First-principles data

| crystal | case | method | remark | quadrupole coupling C_Q of ¹⁷O [MHz] |
|---|---|---|---|---|
| low-density a-InGaZnO4 model with ρ = 4.75 g·cm⁻³ | O atom (bonded to 2 Ga and 1 Zn at 1.87 to 1.91 Å), defect-free, quenched sample 5 | HSE06 on r2SCAN geometries | such values missed their lab check; a learned potential made the glass | 6.07 |